Simulation summary

As5Ba3N8O6P in #1 by SevenNet-0 (machine-learned potential) -> Hill-averaged shear modulus GH 28.79 GPa, Young's modulus E in the Hill approximation 74.23 GPa, maximum zone-centre phonon frequency ω_max of the modelled cell 1057 cm⁻¹, excess enthalpy over a mechanical mixture of P-3 Ba3P6N8O6 and P-3 Ba3As6N8O6 -0.534 meV per atom, Poisson's ratio (Voigt–Reuss–Hill average) 0.289, longitudinal sound velocity vl (polycrystalline) 4.487 km/s
Ba3STe2 in #139 by PET-OMat-S (machine-learned potential) -> Hill-averaged shear modulus GH 18.19 GPa, Young's modulus E in the Hill approximation 45.52 GPa, single-crystal elastic constant C11 52.37 GPa, single-crystal elastic constant C12 27.35 GPa, single-crystal elastic constant C13 10.57 GPa, single-crystal elastic constant C33 72.44 GPa
Ti4ZnC2S in P-6m2 by SevenNet-0 (machine-learned potential) -> Hill-averaged shear modulus GH 67.28 GPa, Young's modulus E in the Hill approximation 171.3 GPa, single-crystal elastic constant C11 222.6 GPa, single-crystal elastic constant C12 72.73 GPa, single-crystal elastic constant C13 85.20 GPa, single-crystal elastic constant C33 200.4 GPa
AgF4Lu in #123 by PET-MAD-S 1.6 (machine-learned potential) -> Hill-averaged shear modulus GH 42.23 GPa, Young's modulus E in the Hill approximation 110.3 GPa, single-crystal elastic constant C11 173.3 GPa, single-crystal elastic constant C12 76.80 GPa, single-crystal elastic constant C13 53.74 GPa, single-crystal elastic constant C33 143.7 GPa
CNNbTa in #31 by MACE-MPA-0 (machine-learned potential) -> Hill-averaged shear modulus GH 153.6 GPa, Young's modulus E in the Hill approximation 396.1 GPa, Poisson's ratio (Voigt–Reuss–Hill average) 0.289, longitudinal sound velocity vl (polycrystalline) 6.765 km/s, S-wave velocity of the polycrystalline material 3.685 km/s, Debye temperature (elastic) 550.2 K
Br4KRb2Tl in #10 by N12 -> Hill-averaged shear modulus GH 6.90 GPa, Young's modulus E in the Hill approximation 17.70 GPa, Poisson's ratio (Voigt–Reuss–Hill average) 0.282, longitudinal sound velocity vl (polycrystalline) 2.421 km/s, S-wave velocity of the polycrystalline material 1.333 km/s
RuGa2 in I4/mmm by r²SCAN -> Hill-averaged shear modulus GH 106.2 GPa, Young's modulus E in the Hill approximation 266.5 GPa, single-crystal elastic constant C11 273.4 GPa, single-crystal elastic constant C12 141.5 GPa, single-crystal elastic constant C13 122.4 GPa, single-crystal elastic constant C33 312.7 GPa
N2Nb2RuTi in #44 by SevenNet-0 (machine-learned potential) -> Hill-averaged shear modulus GH 73.48 GPa, Young's modulus E in the Hill approximation 198.5 GPa, Poisson's ratio (Voigt–Reuss–Hill average) 0.350, longitudinal sound velocity vl (polycrystalline) 6.411 km/s, S-wave velocity of the polycrystalline material 3.076 km/s, Debye temperature (elastic) 438.7 K
BaO8Ta2Ti in #164 by PBEsol -> Hill-averaged shear modulus GH 27.83 GPa, Young's modulus E in the Hill approximation 73.83 GPa, single-crystal elastic constant C11 134.9 GPa, single-crystal elastic constant C12 80.03 GPa, single-crystal elastic constant C13 34.66 GPa
P2PbZn in #115 by PET-MAD-S 1.6 (machine-learned potential) -> Hill-averaged shear modulus GH 32.01 GPa, Young's modulus E in the Hill approximation 82.36 GPa, single-crystal elastic constant C11 115.2 GPa, single-crystal elastic constant C12 29.48 GPa, single-crystal elastic constant C13 49.92 GPa, single-crystal elastic constant C33 89.65 GPa
NaAgS in F-43m by PBEsol -> Hill-averaged shear modulus GH 20.47 GPa, Young's modulus E in the Hill approximation 54.09 GPa, single-crystal elastic constant C11 80.83 GPa, single-crystal elastic constant C12 35.18 GPa, single-crystal elastic constant C44 19.04 GPa
Sc2Te3 in #167 by PET-MAD-S 1.6 (machine-learned potential) -> Hill-averaged shear modulus GH 25.27 GPa, Young's modulus E in the Hill approximation 64.94 GPa, single-crystal elastic constant C11 78.89 GPa, single-crystal elastic constant C12 30.32 GPa, single-crystal elastic constant C13 38.23 GPa, single-crystal elastic constant C33 83.18 GPa
BiCdSbSn in #24 by r²SCAN -> Hill-averaged shear modulus GH 16.80 GPa, Young's modulus E in the Hill approximation 44.11 GPa, Poisson's ratio (Voigt–Reuss–Hill average) 0.313, longitudinal sound velocity vl (polycrystalline) 3.109 km/s, S-wave velocity of the polycrystalline material 1.622 km/s, Debye temperature (elastic) 162.8 K
HfTi2Mo in Immm by MACE-MPA-0 (machine-learned potential) -> Hill-averaged shear modulus GH 51.04 GPa, Young's modulus E in the Hill approximation 135.6 GPa, Poisson's ratio (Voigt–Reuss–Hill average) 0.328, longitudinal sound velocity vl (polycrystalline) 4.826 km/s, S-wave velocity of the polycrystalline material 2.442 km/s, Debye temperature (elastic) 311.2 K
AgIrZn2 in #119 by PET-OMat-S (machine-learned potential) -> Hill-averaged shear modulus GH 22.48 GPa, Young's modulus E in the Hill approximation 63.96 GPa, single-crystal elastic constant C11 156.1 GPa, single-crystal elastic constant C12 144.0 GPa, single-crystal elastic constant C13 119.1 GPa, single-crystal elastic constant C33 161.9 GPa
AlSn2Y in #139 by PET-OMat-S (machine-learned potential) -> Hill-averaged shear modulus GH 28.52 GPa, Young's modulus E in the Hill approximation 73.29 GPa, single-crystal elastic constant C11 96.22 GPa, single-crystal elastic constant C12 46.91 GPa, single-crystal elastic constant C13 27.30 GPa, single-crystal elastic constant C33 115.3 GPa